Simulation summary

- Cs2SnPbCl3Br3 (space group Pm), at 3 GPa: PBE atomic volume 34 Å³ per atom